Simulation summary

compound, space group, system, theory, result
Zr6CI12, R-3, -, r²SCAN, volume 34.5 Å³ per atom
PdRb3O2, Pnnm, -, Boltzmann equation in r2SCAN, "mean width of the phonons, as a share of their frequency, at 300 K by the Boltzmann equation in r2SCAN 12.75 %"
CdGeAsP, I212121, "temperature: 300, mass of: P, mass: 74.9", "Boltzmann equation in r2SCAN, with P's mass set to 74.9", "mean lattice thermal conductivity at 300 K by the Boltzmann equation in r2SCAN, with one element's mass changed 8.26 W/(m K); lattice thermal conductivity in its best direction at 300 K by the Boltzmann equation in r2SCAN, with one element's mass changed 8.35 W/(m K); lattice thermal conductivity in its worst direction at 300 K by the Boltzmann equation in r2SCAN, with one element's mass changed 8.14 W/(m K); ratio of the best direction's lattice thermal conductivity to the worst's at 300 K by the Boltzmann equation in r2SCAN, with one element's mass changed 1.03; mean lattice thermal conductivity with one isotope of each element at 300 K by the Boltzmann equation in r2SCAN, with one element's mass changed 8.36 W/(m K); mean width of the phonons, as a share of their frequency, at 300 K by the Boltzmann equation in r2SCAN, with one element's mass changed 1.13 %"
Hf5LuSi4, Amm2, -, r²SCAN, phonon-limited resistivity at 300 K 52.0 μΩ cm
VTa2C3, C2/m, -, r²SCAN, largest atomic moment 0.83 μB; magnetisation 0.00 T; size of the spin polarisation at Fermi level 0.00 %; lead of parallel spins over the best other order -27 meV per magnetic atom
ZnBaPF (201), P4/nmm, -, r²SCAN, surface energy 0.66 J/m²
Y4Pd3Ga16, P4/mmm, (102) surface, GGA-PBEsol, surface energy 1.16 J/m²
CuIn5Te8, P-42m, -, "derived from AMSET without the carriers' screening of phonons (r2SCAN's bands fitted to HSE06's, with spin-orbit coupling), and from the phonons' Boltzmann equation (r2SCAN+rVV10)", peak figure of merit with holes at 600 K for the lattice scaled from 300 K 0.273
GdFe4B, P6/mmm, (10-10) surface, r²SCAN, surface energy 2.09 J/m²
Hf4ON, P21/c, -, r²SCAN, magnetic moment 0.00 μB per atom
VCuK2S4, Fddd, -, "HSE06 with spin-orbit coupling where it matters, averaged at 300 K, over all directions", mean hole mass in HSE06 1.77 mₑ
Th4SiBi3 (121), P2/c, -, r2SCAN+rVV10, surface energy 0.87 J/m²
SbTe2Se6, C2/m, -, G₀W₀@r2SCAN, narrowing of the bands at the Fermi level by G0W0 from r2SCAN -4 %; occupied bandwidth by G0W0 from r2SCAN 6.23 eV; quasiparticle weight Z at the Fermi level by G0W0 from r2SCAN 0.668
HgGa4As4S, I-4, (312) surface, r2SCAN+rVV10, surface energy 0.68 J/m²
Mo2Ta2O11, R-3m, -, r2SCAN+D4, shear modulus 27 GPa; Young's modulus 70 GPa
Ti5Ru3, P4/mmm, -, r²SCAN, formation energy -0.64 eV per atom